| crystal | space group | functional | ω$_p$ [eV] | root mean square (RMS) electron velocity on the Fermi surface [×10⁵ m/s] | ρ·λ [×10⁻¹⁶ Ω m²] | plasma frequency along the direction where it is lowest [eV] | ω$_p$,max [eV] | resistivity × MFP along the best axis [×10⁻¹⁶ Ω m²] |
|---|---|---|---|---|---|---|---|---|
| MgFe5Rh6 | Immm | DFT (r2SCAN) | 4.49 | 4.35 | 16.5 | 4.42 | 4.59 | 14.2 |
| Mg4Ag2Zn | R-3m | DFT (r2SCAN) | 6.70 | 10.9 | 12.4 | 6.29 | 6.90 | 11.8 |
| V$_4$AuGaN$_2$ | P$\bar{6}$m2 | DFT (r2SCAN) | 3.28 | 3.13 | 14.7 | 1.98 | 3.76 | 11.3 |
| Ba$_2$Pt$_4$In$_3$Sn | P$\bar{4}$m2 | DFT (r2SCAN) | 3.99 | 5.50 | 17.9 | 2.49 | 4.55 | 13.7 |
| Ba2PdAuAl4 | Amm2 | DFT (r2SCAN) | 3.77 | 5.23 | 19.3 | 2.84 | 4.38 | 14.7 |
| ScIrGa | P$\bar{6}$2m | DFT (r2SCAN) | 3.42 | 3.62 | 16.6 | 2.63 | 4.62 | 9.39 |
| AgZn$_2$ | Cmcm | DFT (r2SCAN) | 8.40 | 13.3 | 9.46 | 7.59 | 8.81 | 8.82 |
| YMgZn | P$\bar{6}$2m | DFT (r2SCAN) | 3.42 | 3.76 | 17.1 | 2.50 | 4.76 | 9.45 |
| TbPtP | P$\bar{6}$m2 | DFT (r2SCAN) | 4.18 | 5.84 | 18.0 | 4.13 | 4.21 | 15.6 |
| Ca2ScIn3 | Cmmm | DFT (r2SCAN) | 4.06 | 6.04 | 19.2 | 3.49 | 4.59 | 15.1 |
| CrPd$_{14}$Bi | P4/mmm | DFT (r2SCAN) | 3.44 | 2.34 | 11.1 | 3.21 | 3.55 | 10.6 |
| ZrIrZn$_2$ | Pmmn | DFT (r2SCAN) | 4.29 | 5.54 | 15.3 | 3.90 | 4.70 | 14.8 |